Simulation summary

crystal, symmetry, case, theory, remark, result
rock-salt yttrium(III) nitride, -, "La_Y center, sublattice concentration 1/27", DFT-LDA, doubtful: it includes the strain energy of another functional's geometry, substitution energy 1.76 eV
Co7Ge3Si, P3m1, -, hybrid DFT (HSE06), -, density of states within about 0.4 eV of the Fermi level 0.244 states/eV per atom; spin polarisation near the Fermi level -6.82 %; largest spin moment on one atom 1.993 μB
Pt₄Au(100) surface, I4/m, slab thickness = 9.4 Å, HISS, doubtful: it includes the strain energy of another functional's geometry, surface energy 1.96 J/m2
Hf₂Pd₂Au, Cmcm, -, PET-MAD-S 1.6 (machine-learned potential), doubtful, bulk modulus 147 GPa